DFT results

Compound; Space group; System; Functional; Remark; Result
Ge1 O6 Si1 Sn1; No. 1; -4.5% (001) biaxial strain; DFT-PBE; -; calculated E_gap 2.91 eV
Na1 Sb1; No. 14; uniaxial [100] strain of +3%; PET-OMat-S (machine-learned potential); -; "elastic strain energy 1.077 meV/atom; stress along the uniaxial loading direction (positive for tension) 0.382 GPa"
Mo2SeS3; -; sheet, +1.2% uniaxial strain along a shortest lattice vector; HSE06@PBE; -; calculated lowest direct bandgap 2.244 eV
N2 W1; No. 227; uniaxial [001] strain of +1.5%; DFT-PBEsol; -; average electron effective mass 0.14 m_0
Al1 Ga1 In2 O6; No. 187; -; DFT (LDA); doubtful: it includes the strain energy of another functional's geometry; formation energy from the elements -2.30 eV atom⁻¹
Si3CGe2; Imm2; +2% uniaxial strain along [010]; DFT-PBE; -; "length of lattice vector a 3.638 Å; b 11.25 Å; lattice constant c 5.165 Å; mass per unit volume 3.794 g/cm³; average nearest-neighbor distance 2.101 Å; min. Ge–1NN distance 2.373 Å"
PbCdSeTe; P3m1; -; MACE-MPA-0 (machine-learned potential); -; average volume per atom 38.0 Å³ per atom
N2 Nb1 Ta1; No. 5; -; TPSS; -; N(E) within ~0.4 eV of EF 0.083 states/eV per atom
Ag1 Cu1 Eu2 P2; No. 187; -; DFT-PBEsol; -; total magnetic moment per atom 2.34 μB/atom
β-NiZn; No. 221; uniaxial [001] strain of -1.2%; MACE-MPA-0 (machine-learned potential); -; lowest q = 0 optical phonon frequency ν_opt (minus sign if imaginary) 211.8 cm-1
B1 N1; -; 2D sheet; PW91; -; EA 1.28 eV
Au1 Sc1 Se2; No. 156; +2.4% (11-20) biaxial strain; DFT-PBEsol; -; average volume per atom 25.2 Å³ per atom